{"formula": "ScCu2Si3", "sg": "C2/m", "xc": "r2SCAN meta-GGA", "Re(ε) at 633 nm": 3.6, "imaginary part of the dielectric constant at a wavelength of 633 nm": 27}
{"formula": "PtV2S6", "sg": "C2/m", "xc": "r2SCAN+rVV10", "Re(ε) at 633 nm": 11, "imaginary part of the dielectric constant at a wavelength of 633 nm": 9.7}
{"formula": "Ca2LaZn9", "sg": "R-3m", "xc": "r2SCAN meta-GGA", "Re(ε) at 633 nm": -18, "imaginary part of the dielectric constant at a wavelength of 633 nm": 20}
{"formula": "Ca2PtGe3", "sg": "Fmmm, #69", "xc": "r2SCAN meta-GGA", "Re(ε) at 633 nm": 12, "imaginary part of the dielectric constant at a wavelength of 633 nm": 12}
{"formula": "Sr2Pt2Ag", "sg": "C2/c, #15", "xc": "r2SCAN meta-GGA", "Re(ε) at 633 nm": 2.3, "imaginary part of the dielectric constant at a wavelength of 633 nm": 12}
{"formula": "CaRhGe2", "sg": "Cmcm", "xc": "r2SCAN meta-GGA", "Re(ε) at 633 nm": -4.0, "imaginary part of the dielectric constant at a wavelength of 633 nm": 13}
{"formula": "SrPtCuAl5", "sg": "Imm2, #44", "xc": "r2SCAN meta-GGA", "Re(ε) at 633 nm": 1.6, "imaginary part of the dielectric constant at a wavelength of 633 nm": 25}
{"formula": "YZr4Co5", "sg": "P4/mmm, #123", "xc": "r2SCAN meta-GGA", "Re(ε) at 633 nm": 10, "imaginary part of the dielectric constant at a wavelength of 633 nm": 17}
{"formula": "Y2PtSi2", "sg": "P4/mbm, #127", "xc": "r2SCAN meta-GGA", "Re(ε) at 633 nm": 16, "imaginary part of the dielectric constant at a wavelength of 633 nm": 25}
{"formula": "Ga4Al5", "sg": "Cmmm", "xc": "r2SCAN meta-GGA", "Re(ε) at 633 nm": -53, "imaginary part of the dielectric constant at a wavelength of 633 nm": 29}
{"formula": "Mn2GeC", "sg": "P63/mmc, #194", "xc": "r2SCAN meta-GGA", "Re(ε) at 633 nm": 9.1, "imaginary part of the dielectric constant at a wavelength of 633 nm": 28}
{"formula": "Mg9In4", "sg": "I4/m, #87", "xc": "r2SCAN meta-GGA", "Re(ε) at 633 nm": -34, "imaginary part of the dielectric constant at a wavelength of 633 nm": 18}